Calculations on hexafluoroacetylacetone (enol) adsorbed on hydroxylated α-Al2O3(0001), with 15.3 bridging OH per nm² (coverage 0.73 per nm², intact) with rev-vdW-DF2//r2SCAN+rVV10 (remark: not checked against measurements; at best metastable, as a reacted form is lower in r2SCAN+rVV10) yield a ΔE_ads (negative means binding) of -0.69 eV.

Calculations on monoclinic ZrO₂ of space group P21/c doped with Al (6.25% of cation sites) and Ce (3.12% of cation sites), compensated by vacancies on 1.56% of O sites (stress-free, one quasi-random Zr29Al2CeO63 cell) with HSE06 (remark: not checked against measurements) yield a computed energy band gap (counting any defect levels) of 4.1 eV.

With r2SCAN, we obtain for the (211) twin boundary in C54 TiSi₂ (with a the shortest axis and c the longest) a distance from the center of the largest interstitial hole to the nearest nucleus of 2.07 Å.

With transition-state theory on RPBE//r2SCAN+rVV10, we obtain for the reaction O-Zr(C5H5)(NMe2)2* → O-Zr(C5H5)(NMeCH2)* + HNMe2 (hydrogen transfer between ligands; following O-H* + ZrCp(NMe2)3 → O-Zr(C5H5)(NMe2)2* + HNMe2; the grafted Zr is bonded to one O of the surface) on low-cristobalite SiO₂(101) with 4.9 single silanol groups per square nanometre (1.63 nm² cell) (remark: not checked against measurements) a log10(k/s⁻¹) at 100 °C of -4.8, a log10(k/s⁻¹) at 200 °C of -1.0, a log10(k/s⁻¹) at 300 °C of 1.4 and a log10(k/s⁻¹) at 400 °C of 3.2.

With ωB97M-V//ωB97X-D3(BJ), we obtain for the gas-phase ion-pair formation e⁻ + WCl2Br3 → WCl2Br2⁺ + Br⁻ + e⁻ (remark: not checked against measurements) a thermochemical reaction threshold ΔE(0 K) of 6.74 eV.

Calculations on an hcp Ru(0001)–Cl–Ru(0001) junction with 3.5 Cl atoms per nm² (listed from the bottom up, close-packed rows parallel) with r2SCAN (remark: an idealized interface; a lower structure may exist) yield a net charge per unit area of the Cl from Bader analysis of -1.8 e/nm².

With CCSD(T)//ωB97X-D3(BJ), we obtain for the gas-phase dissociative ionization e⁻ + HfCl3Br → HfCl3 + Br⁺ + 2 e⁻ (remark: not checked against measurements) a thermochemical reaction threshold ΔE(0 K) of 16.18 eV.

With LC-ωPBE-D3(BJ)/SMD//B3LYP-D4, we obtain for Si–H bond scission by HF(aq) in the SiH(GeH₃)₂–H cluster model of SiGe (3 further explicit waters, etchant at 1 mol/L, associative path) (remark: this method missed its lab check) a largest free energy barrier at 25 °C measured from the reactants or any preceding minimum of 88.7 kJ/mol and a log10 of the reaction rate per bond in 1/s from the Eyring equation at 25 °C with 1 M etchant of -2.8.